{"formula": "Ni2FeO4", "sg": "Fd-3m", "xc": "r2SCAN+U", "elastic stiffness C11 [GPa]": 235, "elastic stiffness C12 [GPa]": 173, "elastic stiffness C44 [GPa]": 82.4}
{"formula": "Ca3Au2Ga4", "sg": "C2/m", "xc": "DFT (r2SCAN)", "elastic stiffness C11 [GPa]": 105, "elastic stiffness C12 [GPa]": 51.8, "elastic stiffness C13 [GPa]": 28.9, "elastic stiffness C22 [GPa]": 120, "elastic stiffness C23 [GPa]": 45.1, "elastic stiffness C33 [GPa]": 101}
{"formula": "ordered Mg₀.₂₅Hg₀.₅Cd₀.₂₅Te", "sg": "I4̄2m", "xc": "r2SCAN+rVV10", "elastic stiffness C11 [GPa]": 52.0, "elastic stiffness C12 [GPa]": 36.8, "elastic stiffness C13 [GPa]": 36.4, "elastic stiffness C33 [GPa]": 51.0, "elastic stiffness C44 [GPa]": 18.9, "elastic stiffness C66 [GPa]": 19.4}
{"formula": "lanthanum cobalt germanide (La₂CoGe₂)", "sg": "C2/m", "xc": "DFT (r2SCAN)", "elastic stiffness C11 [GPa]": 122, "elastic stiffness C12 [GPa]": 37.7, "elastic stiffness C13 [GPa]": 39.5, "elastic stiffness C22 [GPa]": 113, "elastic stiffness C23 [GPa]": 49.6, "elastic stiffness C33 [GPa]": 126}